Calculated properties

Task: estimate the GGA-PBEsol result for LiBSiO4 (I-4).
Answer: lowest zone-center optical phonon frequency (negative if imaginary) 259.7 cm-1, average lattice thermal conductivity at 300 K 25.27 W/(m·K), lattice contribution to the thermal conductivity normal to the c axis at 300 K 25.92 W/(m·K), c-axis phonon thermal conductivity κph at T = 300 K 23.97 W/(m·K) and Tr(κL)/3 at 300 K with zero isotopic mass variance 25.77 W/(m·K)

Q: What does GGA-PBEsol give for Nb2HfC (P63/mmc)?
A: The lowest zone-center optical phonon frequency (negative if imaginary) is -58.75 cm-1.

Task: estimate the GGA-PBEsol result for ScPt2Ga (Fm-3m).
Answer: lowest zone-center optical phonon frequency (negative if imaginary) 61.78 cm-1

Q: What does SevenNet-0 (machine-learned potential) give for AgCuSn₂ (#156)?
A: The lowest zone-center optical phonon frequency (negative if imaginary) is 26.61 cm-1.